Simulation summary

| formula | symmetry | system | theory | remark | result |
|---|---|---|---|---|---|
| Ti4Ni2O | Fd-3m | (100) surface | PET-MAD, on structures that it relaxed and DFT didn't | on the TiO side of (100), next to Ti | barrier to splitting adsorbed CO by a learned potential, which relaxed the structures 0.42 eV; energy of CO's fragments side by side by a learned potential, which relaxed the structures -5.67 eV |
| FeCo$_{4}$Ni$_{4}$ | I4/mmm | (301) face | PET-MAD, on structures that it relaxed and DFT didn't | on (301), C next to Co, Fe and Ni, O to Co and Fe | barrier to splitting adsorbed CO by a learned potential, which relaxed the structures 2.05 eV; transition-state energy for splitting CO by a learned potential, which relaxed the structures -0.34 eV |